Formula; Space group; Case; Method; Work function [eV]
NbNi2(001); I4/mmm, #139; film thickness 15.6 Å; PBEsol; 5.1